Q: What does r2SCAN on HSE06 geometries give for Sc on Al's site next to Ti on Al's site in wurtzite AlN (P63mc) (charge 0, spin 1/2, about Cs symmetry, nucleus: Al with 4 N at 1.88 to 1.91 Å, 3.02 Å from the atom with the most spin)?
A: The atomic spin population (Voronoi partitioning) is 0.008 electrons.

Q: What does r2SCAN on HSE06 geometries give for Sn replacing Ga next to Fe replacing Ga in GaN (charge 0, spin 2, about Cs symmetry, nucleus: Fe with 4 N at 2.00 to 2.10 Å, part of the defect and with the most spin)?
A: The atomic spin population (Voronoi partitioning) is 3.546 electrons.

Q: What does HSE06 give for Si replacing Hf next to Al replacing Hf in m-HfO2 (charge 0, spin 1/2, about C1 symmetry, nucleus: Hf with 7 O at 2.02 to 2.29 Å, 2.15 Å from the atom with the most spin) (remark: a lower, rearranged state exists)?
A: The atomic spin population (Voronoi partitioning) is -0.004 electrons and the Nd↑ − Nd↓ in the atom's PAW sphere is -0.005 electrons.

Q: What does PBEsol on HSE06 geometries give for W on Hf's site next to a vacancy of O in HfZrO4 (Pc) (polar orthorhombic phase, Hf and Zr in alternate (001) planes, charge -1, spin 1/2, on the O site with 1 Hf and 2 Zr at a mean 2.11 Å, about C1 symmetry, nucleus: Zr with 7 O at 2.03 to 2.32 Å, 3.44 Å from the atom with the most spin) (remark: this charge is never the stable one; the ground state is unsure)?
A: The atomic spin population (Voronoi partitioning) is 0.013 electrons.

Task: estimate the r2SCAN on HSE06 geometries result for H in an interstitial position next to Al replacing Ti in rutile TiO2 (No. 136) (charge -1, spin 1/2, about C1 symmetry, nucleus: Ti with 6 O at 1.87 to 2.05 Å, 2.89 Å from the atom with the most spin).
Answer: atomic spin population (Voronoi partitioning) 0.101 electrons

Q: What does r2SCAN on HSE06 geometries give for Ag replacing Si in zinc-blende Si0.5Ge0.5 (an ordered alloy, charge -2, spin 1/2, about C1 symmetry, nucleus: Ge with 3 Si at 2.37 to 2.39 Å and 1 Ag at 2.49 Å, with the most spin)?
A: The atomic spin population (Voronoi partitioning) is 0.241 electrons.

Q: What does HSE06 give for substitutional Ag in Ge (at the measured lattice, charge -2, spin 1/2, about Cs symmetry, nucleus: Ge with 4 Ge at 2.44 to 2.45 Å, 3.99 Å from the atom with the most spin, mean of 3 alike) (remark: probably depends on the cell's size; sensitive to the k-mesh)?
A: The atomic spin population (Voronoi partitioning) is 0.021 electrons, the net s-electron spin within the atom's projector augmented-wave sphere is 0.002 electrons, the l = 1 component of the spin population in the atom's PAW sphere is 0.011 electrons and the Nd↑ − Nd↓ in the atom's PAW sphere is 0.001 electrons.

Task: estimate the DD-PBE0 on HSE06 geometries result for Sc replacing Si in Si2N2O (No. 36) (charge +1, spin 1, about C1 symmetry, nucleus: Si with 1 O at 1.61 Å and 3 N at 1.71 to 1.75 Å, 1.75 Å from the atom with the most spin).
Answer: atomic spin population (Voronoi partitioning) -0.004 electrons

Task: estimate the HSE06 result for an In-on-P antisite in InP (charge 0, spin 1, about C3v symmetry, nucleus: In with 4 In at 2.65 to 2.79 Å, part of the defect and with the most spin).
Answer: atomic spin population (Voronoi partitioning) 0.575 electrons, net s-electron spin within the atom's projector augmented-wave sphere 0.008 electrons, l = 1 component of the spin population in the atom's PAW sphere 0.547 electrons and Nd↑ − Nd↓ in the atom's PAW sphere 0.023 electrons

Task: estimate the PBEsol on HSE06 geometries result for substitutional Se next to substitutional Au in Si (charge +1, spin 1, about C3v symmetry, nucleus: Si with 4 Si at 2.34 to 2.36 Å, 3.86 Å from the atom with the most spin, mean of 6 alike) (remark: the ground state is unsure).
Answer: atomic spin population (Voronoi partitioning) 0.044 electrons

Q: What does PBEsol on HSE06 geometries give for Zr replacing Y next to Ge replacing Y in bixbyite Y2O3 (charge +1, spin 1/2, on the Y site with 6 O at a mean 2.28 Å and the Y site with 6 O at a mean 2.28 Å, about C1 symmetry, nucleus: Y with 6 O at 2.22 to 2.37 Å, 3.81 Å from the atom with the most spin) (remark: this charge is never the stable one)?
A: The atomic spin population (Voronoi partitioning) is 0.010 electrons.

Q: What does DD-PBE0 on HSE06 geometries give for a Zr vacancy in ZrSiO4 (No. 141) (charge -1, spin 1/2, about C1 symmetry, nucleus: Si with 4 O at 1.61 to 1.70 Å, 1.7 Å from the atom with the most spin) (remark: this charge is never the stable one; the state is in doubt)?
A: The atomic spin population (Voronoi partitioning) is -0.004 electrons.